* Sn5Ge7 in No. 156: HSE06 theoretical E_LUMO − E_HOMO 0.134 eV